With DFT (PBEsol), we obtain for diffusion of the pair of substitutional Mg and a vacancy on Al sites along the Σ5 (210)[001] symmetric tilt grain boundary in L12 Al3Sc (remark: not checked against measurements) an E_seg relative to the same defect in bulk Al3Sc (negative = bound) of -1.13 eV.